Computed values

- anatase TiO<sub>2</sub> (I4<sub>1</sub>/amd), substitutional Ni on the Ti site (Ni<sub>Ti</sub>), charge +1, spin 1/2, about Cs symmetry, nucleus: Ti with 6 O at 1.81 to 2.17 Å, 2.17 Å from the atom with the most spin: DD-PBE0 on HSE06 geometries (remark: hardly checked against measurements for such a metal; a lower, rearranged state exists) isotropic ⁴⁷Ti hyperfine coupling a 2.01 MHz, axial ⁴⁷Ti hyperfine coupling b (A∥ = a + 2b) 0.15 MHz